substitutional Si on Ta sites at the (11-21) twin boundary of WC-type TaN, substituting on the most compressed Ta site, one solute atom per 0.66 nm² by r²SCAN (remark: not checked against measurements) -> segregation energy from a substitutional site in bulk TaN (negative if bound) -0.04 eV